Simulation summary

Calculations on the gas-phase dissociation isoprene → CH2CHC(CH2)2 + H (parent molecule: 2-methyl-1,3-butadiene) with B2GP-PLYP-D3(BJ)//ωB97X-D3(BJ) (remark: not checked against measurements; spin-contaminated) yield a bond dissociation energy at 0 K of 3.81 eV.

With r2SCAN ΔSCF on r2SCAN+rVV10 geometries, we obtain for an N atom (in C3H9AlNO; bonded to 2 H and Al) of the adsorbed product of the step N-AlMe(OiPr)* + NH3 → N-Al(NH2)(OiPr)* + CH4 (earlier: AlMe2(OiPr) monomer binds at N-H and loses Me as CH4) on NH2/NH-terminated β-Si3N4(0001) with 6.0 NH2 nm⁻² and 6.0 NH nm⁻² (adsorption density 0.67 nm⁻²) (remark: not checked against measurements; the product may have lower forms) a ΔEB(N 1s) relative to N bound to 3 H in NH3(g) of -4.04 eV, an initial-state N 1s chemical shift referenced to N bonded to 3 H atoms in the free NH3 molecule of -1.72 eV and a screening term in ΔEB(N 1s) relative to N bound to 3 H in NH3(g) of -2.32 eV.

With LAK on r2SCAN geometries, we obtain for an O atom (bonded to 2 In and 2 Zn at 1.88 to 2.25 Å) in amorphous oxide with a metal composition of In:Ga:Zn = 3:1:1 (defect-free, melt-quenched sample 3) (remark: such values missed their lab check; a learned potential made the glass) a C_Q(¹⁷O) of -2.15 MHz.

Calculations on Al(N(CH3)2)2Cl adsorbed on the Al/Rh-terminated RhAl(110) surface with RPBE//rev-vdW-DF2 (remark: the same calculation in rev-vdW-DF2 missed its lab check) yield a ΔE_ads (negative for stable adsorption) of -1.11 eV and an energy of formation from Al(s), CH4(g), NH3(g), HCl(g) and H2(g) of 2.09 eV.

With r²SCAN, we obtain for an O atom (bonded to 3 In at 2.09 to 2.21 Å) in amorphous In-Ga oxide (In:Ga = 3:1) (defect-free, quenched sample 3) (remark: such values missed their lab check; a learned potential made the glass) a C_Q(¹⁷O) of 4.83 MHz and a η (EFG) of 0.72.

With PBEsol, we obtain for calcium- and tantalum-codoped wurtzite GaN, with 8.33% and 4.17% of cation sites occupied, respectively (zero stress, one Ga42Ca4Ta2N48 special quasirandom structure (SQS)) (remark: not checked against measurements) a vL along c at constant D of 7.13 km/s.

Calculations on the etch step *GaCl + *N + HF(g) + H2O(g) → *GaCl-F + *N-H + H2O(g) (HF splitting its H-F bond over GaCl and N, with H2O as the proton's relay) on GaN(0001), with three Cl for every four top Ga atoms (at a site where one N atom starts bonded to Ga at 1.93, Ga at 1.94, Ga at 1.95, Ga at 1.98 Å, 1.05 nm² cell) with rev-vdW-DF2//r2SCAN+rVV10 (remark: not checked against measurements; a higher saddle may lie on the way; other bonds change too; the polar slab has an unscreened field; the product isn't quite the equation's; the saddle covers only a later part of the step; the saddle covers only part of the step) yield a backward barrier from the adsorbed product state of 0.92 eV.

Calculations on orthorhombic NiGe2 [Cmce] (DFT structure at the r2SCAN level, a axis longest and c shortest) with HSE06 yield a resistivity–mean free path product for transport along a, constant-λ approximation of 20.4 ×10⁻¹⁶ Ω m², a (ρ₀λ)_b, constant mean free path of 10.4 ×10⁻¹⁶ Ω m², a c-axis ρ₀λ figure of merit in the constant-mean-free-path approximation of 10.3 ×10⁻¹⁶ Ω m² and a constant-mean-free-path ρλ (harmonic mean over the three principal axes) of 12.4 ×10⁻¹⁶ Ω m².